DFT results

Compound  Symmetry  Method  Result
ScHf5N3  C2/m  r2SCAN  stiffness coefficient c11 358 GPa; stiffness coefficient c12 105 GPa; stiffness coefficient c13 96.6 GPa; stiffness coefficient c22 377 GPa; stiffness coefficient c23 104 GPa; stiffness coefficient c33 372 GPa
CrNbSi  P6̄2m, No. 189  r2SCAN  stiffness coefficient c11 317 GPa; stiffness coefficient c12 92.4 GPa; stiffness coefficient c13 116 GPa; stiffness coefficient c33 283 GPa; stiffness coefficient c44 132 GPa